Computed values

Mo-site Cu substitution at the coincidence interface joining tetragonal MoSi2(110) to O-terminated α-quartz-type SiO2(0001), 1.59 nm² of interface per solute atom, surface cell ratio 9:7, relative rotation 19°, residual SiO2 strain 4.4% / 4%; r2SCAN (remark: not checked against measurements; an idealized interface, with no sites tried inside the SiO2; the partner has distorted; the conductor would break within itself first; the fracture surfaces are metastable; the bare oxygen-rich face may have a lower form); surface segregation energy of a substitutional solute from bulk MoSi2 onto the MoSi2 fracture surface (< 0 when bound): -4.07 eV
Mn-on-Si substitution at the tetragonal-MoSi2(110)/3C-SiC(111) coincidence interface, Si-terminated on the SiC side, 0.71 nm² of interface per solute atom, surface cell ratio 4:9, relative rotation 0.1°, residual SiC strain -2% / -2.3%; r2SCAN (remark: not checked against measurements; an idealized interface, with no sites tried inside the SiC; includes a transfer of charge that parted faces wouldn't have); energy change on moving a substitutional solute atom from bulk MoSi2 to the SiC fracture surface: -0.31 eV
B in place of Si at the coincidence heterointerface of tetragonal MoSi2(110) and N-terminated 2H (wurtzite) AlN(000-1), 0.71 nm² of interface per solute atom, surface cell ratio 4:9, relative rotation 0.1°, residual AlN strain -2.8% / -3.1%; r2SCAN (remark: not checked against measurements; an idealized interface, with no sites tried inside the AlN; the fracture surfaces are metastable; the conductor would break within itself first; includes a transfer of charge that parted faces wouldn't have); energy change on moving a substitutional solute atom from bulk MoSi2 to the AlN fracture surface: -5.23 eV